| crystal | symmetry | system | functional | remark | result |
|---|---|---|---|---|---|
| Ca2Ta2O7 | C2/m | V substituting for Ta, 1 in 6 | DFT (LDA) | doubtful: it includes the strain energy of another functional's geometry | ΔE_sub 1.58 eV |
| CuRh3Y2 | R-3m, rhombohedral | Ag_Cu defect, 1 out of 4 | DFT-r2SCAN | - | unit-cell parameter a 5.410 Å; lattice constant c 12.41 Å; average distance from the impurity site to the 6 nearest atoms 2.666 Å; relative change in volume per atom 1.591 % |
| AlGa5Y | P4/mmm, tetragonal | - | DFT-PBEsol | - | DOS near E_F (about ±0.4 eV) 0.384 states/eV per atom |
| Na10SrSn12 | I-43m | neutral Na-on-Sn antisite, 46-atom cell | DFT-PBEsol | - | net spin magnetic moment per cell 0.966 μ_B |
| Co4Ir2TaTi | Pmm2, orthorhombic | V_Co^{0} defect (site 2 of 4), 32-atom host supercell | DFT-r2SCAN | - | mean outward relaxation of the nearest neighbours around the defect -0.014 Å; maximum displacement of a host atom from its unrelaxed position 0.063 Å |
| (10-10)-oriented AsOsZr surface | P-62m, hexagonal | film thickness 5.7 Å | DFT-r2SCAN | - | DOS near E_F (about ±0.2 eV) 0.633 states/eV per atom |
| L10 IrNb | - | Ca_Nb defect, 1 out of 16 | r2SCAN+SOC | doubtful | ΔE_sub 1.98 eV |
| B2 AlPd | - | Ni_Pd defect, 1 out of 16 | MS0 | - | DOS near E_F (about ±0.4 eV) 0.333 states/eV per atom |
| AlInTe3 | R3m, rhombohedral | sheet, 2-layer-thick film | HSE06+D3(BJ) | doubtful | vacuum work function 5.52 eV |
| Al2OZr3 | P4132, cubic | - | SevenNet-0 (machine-learned potential) | - | Hill shear modulus 53.06 GPa; Young's modulus E in the Hill approximation 142.9 GPa; elastic modulus C11 220.6 GPa; elastic modulus C12 122.0 GPa; elastic modulus C44 55.71 GPa; Hill-averaged Poisson ratio 0.346 |
| Cu3Ni3S8 | R-3m, rhombohedral | V_Ni^{0} defect, 28-atom host supercell | DFT-PBEsol | - | DOS near E_F (about ±0.4 eV) 0.660 states/eV per atom |
| (100)-oriented Co2Y2Zn surface | Immm, orthorhombic | film thickness 8.1 Å | DFT-HSE06 | doubtful: it includes the strain energy of another functional's geometry | surface formation energy 1.38 J/m² |
| FeCo4Ni8 | C2/m | (100) surface, 3.9 Å film | AM05 | - | DOS near E_F (about ±0.2 eV) 1.548 states/eV per atom; spin polarization around the Fermi energy -78.65 %; max. atomic spin moment m_s 2.606 μ_B |
| Al3Co2Zn | P4/mmm, tetragonal | - | DFT-PBEsol | - | v_t (polycrystal) 3.026 km s⁻¹; Debye temperature from elastic constants 435.9 K |
| BiSbTa10 | C2/m, monoclinic | - | DFT-PBEsol | doubtful: a label or description may not fit the structure that was computed | energy relative to the composition-weighted average of Ta5Bi and Ta5Sb in their Cmmm forms 2.076 meV atom⁻¹ |
| Fe13Ir3 | P4/mmm, tetragonal | - | DFT-HSE06 | - | calculated bandgap energy 0.00 eV |
| Cu2MnO5 | C2/m, monoclinic | V_O^{0} defect (2-fold site), 32-atom host supercell | vdW-DF2 | - | DOS near E_F (about ±0.4 eV) 0.572 states/eV per atom; spin polarization around the Fermi energy -6.16 %; net spin magnetic moment per cell 4.013 μ_B; max. atomic spin moment m_s 2.031 μ_B |
| Cd2HgZnTe4 | Pmm2 | neutral Cd-on-Zn antisite, 32-atom cell | DFT-r2SCAN | - | mean outward relaxation of the nearest neighbours around the defect 0.152 Å; maximum displacement of a host atom from its unrelaxed position 0.157 Å |
| CoNi2 | - | (001) film, roughly 10 Å in thickness, outermost Ni sites occupied by Si | HSE03 | - | net magnetic moment μ 0.93 Bohr magnetons per atom |
| Cu2MgS2SiTe2 | Fmm2, orthorhombic | - | HSE12 | - | calculated bandgap energy 1.74 eV |
| (010)-oriented Ca3In3Mg2 surface | Immm, orthorhombic | film thickness 4.9 Å | DFT-r2SCAN | - | surface formation energy 0.51 J/m² |
| CHf2N2Nb2 | Imm2, orthorhombic | - | PET-OMAD-S (machine-learned potential) | - | frequency of the lowest Γ-point optical mode (negative values denote imaginary frequencies) 129.2 cm-1 |
| Ba3Cu3Si2 | R-3m, rhombohedral | H_i^{0} defect, 32-atom host supercell | vdW-DF-cx | - | DOS near E_F (about ±0.4 eV) 0.388 states/eV per atom |
| KGeCl3 | P-1 | neutral Cl vacancy (4-fold site), 30-atom cell | DD-RSH-CAM | doubtful | calculated widest DOS gap near the Fermi level E_F 3.061 eV |